{"formula": "Ti-doped tetragonal Hf0.5Zr0.5O2 (P42/nmc) with 12.5% of the cation sites substituted", "case": "lattice-matched to the polar phase's (111) plane under -2% biaxial strain, own minimum-energy orientation, cation disorder from a single Hf14Zr14Ti4O64 SQS", "xc": "HSE06 on r²SCAN+rVV10 geometries", "remark": "not checked against measurements; the tetragonal cell is distorted, and is tetragonal only on average", "highest filled level relative to the polar Pca21 film's (aligned at the anions) [eV]": -0.12, "lowest empty level relative to the polar Pca21 film's (aligned at the anions) [eV]": 0.04}
{"formula": "(101) surface of α-cristobalite SiO2 with 4.9 Q³ silanols per nm²", "case": "reaction Sn-O-H* + TiCl4 → Sn-O-TiCl3* + HCl (next cycle's ligand exchange; following O-H* + SnCl4 → O-SnCl3* + HCl and then O-SnCl3* + H2O → O-SnCl2(OH)* + HCl and then O-SnCl2(OH)* + H2O → O-SnCl(OH)2* + HCl and then O-SnCl(OH)2* + H2O → O-Sn(OH)3* + HCl; the grafted Sn is bonded to one O and one OH of the surface), 1.63 nm² supercell", "xc": "HSE06-D3(BJ)//r²SCAN+rVV10", "remark": "r2SCAN+rVV10 missed its lab check on barriers; a lower path may exist; the starting surface has a lower form", "activation barrier (from the adsorbed state) [eV]": 0.56, "transition-state energy (relative to the separated reactants) [eV]": -0.55, "reverse barrier (from the adsorbed products) [eV]": 0.22, "overall barrier (largest rise from any state to a later one, desorption included) [eV]": 0.77}
{"formula": "clean Ti(0001) single-crystal surface", "case": "ordered monolayer of the amine C18H39N (R-NH2 → RNH2*, R = octadecyl), 3.85 × 10¹⁴ molecules/cm², 2 per cell", "xc": "rev-vdW-DF2", "remark": "this kind of calculation missed its lab check; r2SCAN+rVV10's magnetism here may be an artefact; such changes were mostly too negative; without spin, though the layer may be magnetic", "change in work function on coating [eV]": -2.42}
{"formula": "AlN (aluminum nitride)", "case": "substitutional antimony on the nitrogen site (SbN), charge -1, spin 1/2, about Cs symmetry, nucleus: Sb with 4 Al at 2.36 to 2.41 Å, part of the defect, 2.41 Å from the atom with the most spin", "xc": "HSE06", "remark": "the sign means little, as η is near 1", "quadrupole coupling eQVzz/h of ¹²¹Sb [MHz]": -60.1, "field-gradient asymmetry η": 0.90}
{"formula": "near-interface V_Si for HfO2/SiO2 on Si0.75Ge0.25(001) with the in-plane lattice constant of Si", "case": "1.6 Å into Si0.75Ge0.25 from interface 4, lower (001) face of Si0.75Ge0.25 against SiO2, site bonded to 4 Si", "xc": "HISS", "remark": "one site in one model; includes a wider rearrangement of the stack; not converged with the cell's size; the same calculation in HSE06 missed its lab check", "transition level above valence band of Si0.75Ge0.25 (0/-1) [eV]": 0.63}
{"formula": "β-gallium oxide", "sg": "C2/m, No. 12", "case": "indium-tin pair (InGa–SnGa), charge +1, on the Ga site with 6 O at 1.94 to 2.07 Å, atom: In with 6 O at 2.06 to 2.23 Å, part of the defect", "xc": "r2SCAN", "Bader charge of In (ground state) [e]": 1.97}
{"formula": "polar Pca2₁ phase of HfO2 with 6.25 cat.% Sr and 12.5 cat.% Nb", "case": "σ = 0, Hf26Nb4Sr2O64 SQS (one configuration), lowest path found for P reversal of 32 f.u., no constraint on the path", "xc": "r²SCAN+rVV10", "remark": "not checked against measurements", "switching barrier [meV per formula unit]": 30.2}
{"formula": "an O vacancy near the interface of amorphous La2O3 on amorphous SiO2", "case": "4.6 Å into the amorphous SiO2 from interface 2, at a site bonded to 2 Si, Fermi level at the VBM of amorphous La2O3, against O2 molecules", "xc": "HISS", "remark": "one site in one model; includes a wider rearrangement of the stack; not converged with the cell's size; not checked against measurements", "formation energy (charge +1) [eV]": 4.89}
{"formula": "bare Si(100), with buckled dimers (p(2×2))", "case": "one impact of a neutral 25 eV Ar atom, incident at 75° from the normal, on a line that passes 1.56 Å from Si at the top and 1.55 Å from Si 0.7 Å below the top, slab at 0 K, depths below the host's highest atom, negative above it", "xc": "r²SCAN molecular dynamics", "remark": "one trajectory, not a mean", "gain in potential energy (at 36.7 fs) [eV]": 0.39, "gain in potential energy (at 42.7 fs) [eV]": 1.41, "gain in potential energy (at 52.7 fs) [eV]": 2.98, "gain in potential energy (at 74.8 fs) [eV]": 0.88, "gain in potential energy (at 108.2 fs) [eV]": 3.40, "gain in potential energy (at 141.3 fs) [eV]": 2.38}
{"formula": "beta-silicon nitride", "case": "substitutional gadolinium on the silicon site (GdSi)", "xc": "G0W0 from r²SCAN + r²SCAN relaxation energies", "remark": "the carriers may be the host's own; a charge may not be stable; an unsure finite-size correction; the host's gap may be too narrow; not converged with the cell's size; not checked against measurements; 4f levels left out", "transition level above valence band (-1/-3) [eV]": 6.17}
{"formula": "hydroxylated anatase TiO2(001), with 4.7 terminal OH per nm²", "case": "N atom (bonded to 2 C and Si, and to Ti of the surface) of intact adsorbed SiMe2(NMe2)2, coverage 0.78 per nm²", "xc": "r²SCAN on r²SCAN+rVV10 geometries", "remark": "the real surface's full reconstruction is left out; at best metastable, as a reacted form is lower", "Bader charge of N (ground state) [e]": -1.45, "Bader charge of N (with the core hole, counting its charge) [e]": -1.31, "adsorbate's gain of Bader electrons with the core hole (which overstates the charge transfer)": 0.20}
{"formula": "tetragonal ZnMgSe2", "sg": "P-4m2, No. 115", "case": "substitutional manganese on the magnesium site (MnMg), alloy with an ordered atomic arrangement", "xc": "HSE06", "remark": "less sure for a partly filled d or f shell; a charge may not be stable; the host's gap may be too narrow; this method missed its lab check", "transition level above valence band (+1/0) [eV]": 0.01, "transition level below conduction band (+1/0) [eV]": 2.94}
{"formula": "vacancy-compensated Y-doped Pca2₁ Hf0.25Zr0.75O2, Y on 6.25% of cation sites and vacancies on 1.56% of O sites", "case": "zero external stress, one special quasi-random Zr23Hf7Y2O63 cell, domain-wall-free switching with interchange of the spacer and polar layers", "xc": "PBEsol", "remark": "not checked against measurements", "switching barrier [meV per formula unit]": 37.1, "energy of the reversed state relative to the start, with the dopants left in place [meV per formula unit]": 15.8, "spontaneous polarization (half the charge switched along c) [μC/cm²]": 48.7}
{"formula": "ZnTe (zinc telluride)", "case": "interstitial chromium (Cr_i), best-case growth conditions for incorporation, μ_Cr = 0 eV with the elemental standard state as zero", "xc": "r²SCAN+rVV10 with HSE06 band edges", "remark": "a lower state may be missing; the defect may not keep this charge in a larger cell; not checked against measurements", "formation energy with Fermi level at valence band top (charge -2) [eV]": 7.27}
{"formula": "amorphous In-Zn oxide (In:Zn = 1:3)", "case": "H atom (neighbours Zn at 1.65 Å (which has 4 O), Zn at 1.77 Å (5 O); nearest O at 2.38 and 2.58 Å) at interstitial H (charge -1; as H on metal; nearest metals Zn at 1.7 Å, Zn at 1.8 Å, Zn at 2.4 Å, Zn at 3.0 Å and Zn at 3.3 Å)", "xc": "r2SCAN", "remark": "such values missed their lab check, which had only other elements; a learned potential made the glass; it may ionize in a larger cell; usually not the lowest form at this charge", "quadrupole coupling C_Q of ²H [MHz]": 0.061, "field-gradient asymmetry η": 0.24}
{"formula": "elementary step Si2H6(ads) + Br(ads) → SiH3SiH2(ads) + HBr(ads) on Si-terminated TaSi2(10-12) at a precoverage of 7.9 Br nm⁻²", "case": "surface cell area 1.53 nm²", "xc": "rev-vdW-DF2", "remark": "not checked against measurements; the surface itself rearranges; it may split as it lands; the layer rearranges into a higher form than its reference, and a lower one may exist; an adsorbed state may be short-lived; the layer has a lower arrangement that the search missed; may include a further rebuilding of the surface", "reaction energy (each species adsorbed separately) [eV]": 0.56}